r²SCAN+rVV10 gives tetragonal La₄YAs₅ (space group I4/m) a bulk modulus K of 74 GPa. DFT-r2SCAN gives tetragonal Eu₂RhAl₄Ge₂ (space group I4/mmm) a principal component of the electric field gradient at the aluminum site of 3.19 ×10²¹ V/m², an electric field gradient asymmetry η at the aluminum nucleus of 0.65, a magnitude of C_Q(Al) of 11.3 MHz, a highest-frequency Al NQR line of 3.17 MHz, a principal component of the electric field gradient at the germanium site of -0.77 ×10²¹ V/m² and an electric field gradient asymmetry η at the germanium nucleus of 0.00. DFT-r2SCAN predicts that monoclinic Sc₃BiAsO (space group P2₁/m) has a principal component of the electric field gradient at the bismuth site of 17.3 ×10²¹ V/m², an electric field gradient asymmetry η at the bismuth nucleus of 0.39, a magnitude of C_Q(Bi) of 177 MHz, a highest-frequency Bi NQR line of 29.1 MHz, a principal component of the electric field gradient at the arsenic site of 2.17 ×10²¹ V/m² and an electric field gradient asymmetry η at the arsenic nucleus of 0.87. DFT-r2SCAN predicts that tetragonal Ti₂TaPt (space group P4₂/mmc) has a shear elastic modulus of 98.0 GPa, an elastic modulus (E) of 251 GPa, a ν of 0.28, a ρ of 12 g/cm^3, a K of 191 GPa and a universal anisotropic index of 0.24. DFT-r2SCAN predicts that hexagonal CeZn₅ (space group P6/mmm) has a DOS at E_F of 0.40 per eV per atom. r²SCAN+rVV10 predicts that orthorhombic ScInCl₄ (space group Pbcn) has a volume per atom of 31 A^3/atom. r²SCAN+rVV10 gives triclinic C₂₄H₂₀I₈N₂ (space group P-1) a C 2p electron count per atom (filled states) of 2.7, an occupied C 2p band center relative to the valence band maximum of -5.44 eV, a H 1s electron count per atom (filled states) of 0.7, an occupied H 1s band center relative to the valence band maximum of -6.39 eV, a N 2p electron count per atom (filled states) of 2.6 and an occupied N 2p band center relative to the valence band maximum of -6.57 eV. r²SCAN+rVV10 gives triclinic C₈H₄FN₃O₃ (space group P-1) a hole effective mass m_h* at 11° from [010] of 1.3 m_e, a hole effective mass m_h* at 15° from the (100) normal of 3.5 m_e and a hole eff. mass (11° from c) of 5.6 m_e. r²SCAN+rVV10 gives monoclinic RbAcVS₄ (space group P2₁/m) an electron effective mass at 6° from [101] of 12 m_e, an electron effective mass at 10° from [10−1] of 18 m_e and a b-axis electron effective mass of 30 m_e. DFT-r2SCAN predicts that orthorhombic Hf₂PdZnGe₂ (space group Pmc2₁) has an absorptive part ε_2 of the interband dielectric function averaged from 800 to 2500 nm of 29. DFT-r2SCAN predicts that Cr3AlB4 (space group Pmmm) has an ω_p of 1.28 eV, a root-mean-square Fermi velocity of 1.74 ×10⁵ m/s, a product of electrical resistivity ρ and carrier mean free path λ of 57.1 ×10⁻¹⁶ Ω m², a minimum plasma frequency of 0.37 eV, a highest plasma frequency ω_p in any direction of 1.56 eV and a best-axis ρλ of 39.3 ×10⁻¹⁶ Ω m². DFT-r2SCAN predicts that tetragonal CoNi₄Al₅ (space group P4/mmm) has a net magnetization of 0.1 μB/atom. DFT-r2SCAN gives monoclinic V₃W₂ (space group C2/m) a bulk modulus K of 242 GPa. DFT-r2SCAN predicts that tetragonal Ti₅NbCo₄ (space group P4/mmm) has a bulk modulus K of 155 GPa. r²SCAN+rVV10 predicts that triclinic (C₆H₆O₂)(C₁₀H₂N₄) (space group P-1) has a B/G ratio of 3.27, a v_l of 3.61 km/s, a transverse speed of sound of 1.68 km/s, an average acoustic velocity of 1.89 km/s, a Debye characteristic temperature of 256 K and a κ_L,min of 0.80 W m⁻¹ K⁻¹. DFT-HSE06 gives SrAu3Sc4O12 (space group Im-3) a calculated energy gap of 0.0 eV.